compound  space group  system  method  remark  result
BaSrCu2Si2  P-3m1  on the lattice of BaCaCu2Si2  hybrid DFT (HSE06)  -  computed band gap 0.0 eV
CsBeAs  P-6m2  -  AFQMC  -  cohesive energy 2.888 eV/atom
BSiPN4  R3  -  hybrid DFT (HSE06)  -  energy of formation -0.9 eV per atom
YZrAs2  R-3m  on the lattice of YZrP2  TM  -  density of states within about 0.2 eV of the Fermi level 0.383 states/eV per atom; mean Fermi velocity 6.327 10⁵ m/s
InGa2BSb3P  Cm  -  PET-OMAD-S (machine-learned potential)  -  volume 25 Å³ per atom
Tl2ZnF4  I4/mmm  -  DFT-PBEsol  -  static permittivity 37
Sn2Si3Ge5  R3m  -  MS2  doubtful: it includes the strain energy of another functional's geometry  energy of formation 0.1 eV per atom
Ge4S7Te  Pm  -  HSE06+D3(BJ)  -  computed band gap 0.0 eV